Calculated properties

Crystal & Space group & Method & Fermi-level density of states g(E$_{F}$) in the presence of SOC [per eV per atom] \\
\hline
SrYMg$_{2}$Au$_{4}$ & R-3m, rhombohedral & DFT-r2SCAN & 0.42 \\